DFT results

formula; space group; theory; result
CdVF6; P-1; r2SCAN+U; average volume per atom 13.7 Å3/atom
monoclinic PdTcBr6; C2/m; r2SCAN+rVV10 shifted to the HSE06 gap; "long-wavelength refractive index 2.39; electronic contribution to the dielectric constant 5.71; refractive index at 589 nm 2.85; long-wavelength refractive-index anisotropy 0.307; 589 nm birefringence 0.452; photon energy at which the direct absorption coefficient reaches 1 μm⁻¹ 2.07 eV"
rhombohedral Sc2SnC; R-3m; DFT-r2SCAN; "11 component of the elastic stiffness tensor in Voigt notation 200 GPa; 12 component of the elastic stiffness tensor in Voigt notation 62.0 GPa; 13 component of the elastic stiffness tensor in Voigt notation 42.8 GPa; 33 component of the elastic stiffness tensor in Voigt notation 201 GPa; 44 component of the elastic stiffness tensor in Voigt notation 55.7 GPa; 14 component of the elastic stiffness tensor in Voigt notation 7.3 GPa"
tetragonal Y2RuRh3Si4; P-4m2; DFT-r2SCAN; avg. Im ε_inter for λ from 800 to 2500 nm 27